Simulation summary

Os2Ga5Si (osmium gallium silicide) (Cmm2) was studied in r²SCAN, where its ρ equals 9.00 g/cm3, its decomposition energy ΔEd (compound minus competing phases) equals 70 meV/atom, its cohesive energy Ec equals 4.63 eV per atom and its D(EF) equals 0.05 per eV per atom. Within r2SCAN+U, FeAl10Mo9O30 (iron aluminum molybdenum oxide) (P1) is found to have an average volume per atom of 11.9 A^3/atom. Y3SbO7 (Cmcm) was studied in HSE06, where its theoretical minimum vertical gap between the valence and conduction bands equals 5.13 eV and its theoretical band gap including spin-orbit coupling equals 4.86 eV. Within RPBE, the (110) surface plane of Li-Pd-Cu-Sn compound LiPdCuSn (F-43m) is found to have a ΔE_H (RPBE) of -0.04 eV. MgY4GeSi2 (I4/mcm) was studied in r²SCAN, where its formation energy equals -0.79 eV per atom. Within r²SCAN, Ca6Mg16Zn7 (Fm-3m) is found to have a ρ of 2.74 g/cm3, a decomposition energy ΔEd (compound minus competing phases) of -1 meV/atom, a cohesive energy Ec of 1.89 eV per atom and a D(EF) of 0.51 per eV per atom. Within r²SCAN, PrRu2Si2 (praseodymium ruthenium silicide) (I4/mmm) is found to have an average volume per atom of 17.5 A^3/atom. Within r²SCAN, Ga2Ge2O7 (P2/m) is found to have a ρ of 5.93 g/cm3, a decomposition energy ΔEd (compound minus competing phases) of 12 meV/atom and a cohesive energy Ec of 4.96 eV per atom.